Computed values

FeCo6Pt7 (P4/mmm), Pb substituting for Pt (site 3 of 4), 14.3% Pb; AM05; near-Fermi-level density of states (DOS, window half-width ≈ 0.4 eV): 1.274 states/eV per atom; spin polarization around the Fermi energy: -65.40 %; cell spin magnetic moment: 16.75 μ_B; largest on-site spin moment: 3.005 μ_B
zinc tin phosphide (P-4m2), substitutional Te on the P site, 1/16 substitution; SevenNet-l3i5 (machine-learned potential); substitution energy: -0.1 eV
TiTaCN (R3m), (11-20) surface, 4.6 Å film; PBEsol; mean distance to the closest neighbouring atom: 2.085 angstrom; distance between the top and bottom atomic planes of the slab: 3.183 angstrom; min. internuclear distance: 2.022 angstrom
Ga12Te9Se2S (P31m); r2SCAN+D3(BJ); directionally averaged hole effective mass (harmonic mean): 0.294 m0
InAlPSb(11-20) slab (R3m), film thickness 4.3 Å; PBE; surface energy σ: 0.4 J m⁻²
MgZn3O4 (magnesium zinc oxide) (P3m1), (11-20) surface plane, film thickness 6.5 Å; SevenNet-l3i5 (machine-learned potential); surface energy σ: 1.0 J m⁻²
NbP (I41md), (110) surface, 3.5 Å film; PBEsol; workfunction: 4.3 eV
VFeCo2N (Pmmm); optB88-vdW; near-Fermi-level density of states (DOS, window half-width ≈ 0.4 eV): 1.124 states/eV per atom; spin polarization around the Fermi energy: -17.26 %; largest on-site spin moment: 1.629 μ_B